Calculated properties

| Compound | Symmetry | Theory | Average volume per atom [Å^3/atom] |
|---|---|---|---|
| ordered Sn₀.₂₅Ge₀.₇₅Se₂O₆ | P2₁/c, monoclinic | r2SCAN+rVV10 | 13.4 |